Calculated properties

Ga2AlPAs2 in C2, Pb substituting for Ga (next to 3 As and 1 P), 1 in 12 | DFT (PBEsol) | theoretical largest energy gap near the Fermi level 0.586 eV | theoretical E_gap (HOMO-LUMO) 0.000 eV
WCaO4 in I41/amd, tetragonal, Ta incorporated on the W sublattice, 1 in every 6 substituted | r2SCAN meta-GGA | M_tot per cell 1 Bohr magnetons | largest atomic spin magnetic moment 0.219 Bohr magnetons
PdCo5 (10-10) surface in P-3m1, trigonal, slab thickness = 6.6 Å | DFT-LDA | near-Fermi-level density of states (DOS, window half-width ≈ 0.2 eV) 1.270 states/eV per atom | spin polarization P close to the Fermi level -74.50 % | largest atomic spin magnetic moment 1.946 Bohr magnetons
AgF in P63/mmc, Mg substituting for Ag, 1 in 18 | r2SCAN meta-GGA | lattice parameter along the a axis 3.193 Å | cell length c 6.400 Å | average of the 6 shortest interatomic distances from the doping site 2.036 Å | ΔV/V (per-atom volumes) -0.293 %
Cr3RhS6 in R-3, rhombohedral, Zn incorporated on the Cr sublattice (site 2 of 2), 1 in every 9 substituted | HSE06 hybrid DFT | near-Fermi-level density of states (DOS, window half-width ≈ 0.4 eV) 0.132 states/eV per atom | spin polarization P close to the Fermi level 41.02 % | M_tot per cell 5 Bohr magnetons | largest atomic spin magnetic moment 2.914 Bohr magnetons
HfAgGe2 in P4/nmm, Al substituting for Ge (next to 4 Ge and 4 Hf), 1 in 16 | HSE06 hybrid DFT (remark: doubtful: it includes the strain energy of another functional's geometry) | substitutional energy 0.01 eV
CrBaO4 (1 0 0) surface in I41/amd, tetragonal, slab thickness = 11.7 Å | vdW-DF3-opt2 | electron affinity 4.42 eV
Zn3Ni2Ca in P6/mmm, hexagonal, Fe incorporated on the Ni sublattice, 1 in every 12 substituted | DFT (PBEsol) (remark: doubtful) | near-Fermi-level density of states (DOS, window half-width ≈ 0.4 eV) 0.483 states/eV per atom
Ir5Mg2B2Ge in P4/mbm, tetragonal, C incorporated on the B sublattice, 1 in every 8 substituted | HSE06 hybrid DFT | near-Fermi-level density of states (DOS, window half-width ≈ 0.4 eV) 0.114 states/eV per atom
TiSe3 in P21/m, monoclinic | SevenNet-l3i5 (machine-learned potential) (remark: doubtful: it includes the strain energy of another functional's geometry) | formation energy from the elements -0.82 eV/atom
Ac2S2Te in P-3m1, (11-20) surface, 7.3 Å film | HSE06 hybrid DFT | valence band maximum below the vacuum level 4.47 eV
ordered Si0.5Ge0.25Sn0.25 in R-3m, rhombohedral, In incorporated on the Si sublattice (next to 1 Si and 3 Sn), 1 in every 16 substituted | HSE06 hybrid DFT | near-Fermi-level density of states (DOS, window half-width ≈ 0.4 eV) 0.072 states/eV per atom
L12 Ir3V, In incorporated on the vanadium sublattice, 1 in every 8 substituted | HSE06 hybrid DFT | substitutional energy 1.83 eV
Zn2MgSe3 in I-4m2, tetragonal, Cu incorporated on the Mg sublattice, 20% Cu substitution | r2SCAN+rVV10 | M_tot per cell 1 Bohr magnetons | largest atomic spin magnetic moment 0.317 Bohr magnetons
TaPd2 in Immm, (010) surface, 3.8 Å film | HSE06 hybrid DFT | work function 5.14 eV
face-centered cubic Zr, substitutional Hf dopant, 1 in every 27 substituted | DFT (PBEsol) | near-Fermi-level density of states (DOS, window half-width ≈ 0.4 eV) 1.396 states/eV per atom